NbVBr₆ (niobium vanadium bromide) (space group I4/mmm, No. 139) / DFT-HSE06 / formation energy per atom -1.1 eV atom⁻¹
Mg-La-Sn compound MgLaSn₂ (space group P4/mmm, No. 123) / DFT-r2SCAN / formation energy per atom -0.6 eV atom⁻¹